Crystal & Space group & Method & Result \\
\hline
C$_{2}$Na$_{2}$O$_{6}$Pb & R$\bar{3}$ & r2SCAN shifted to the HSE06 gap+SOC & refractive index at 589 nm (across c) 1.84; refractive index at 589 nm (along c) 1.68 \\
Ca$_{2}$Po$_{3}$Sr & Immm & r2SCAN shifted to the HSE06 gap+SOC & refractive index at 589 nm (along a) 3.27; refractive index at 589 nm (along b) 3.28; refractive index at 589 nm (along c) 3.29 \\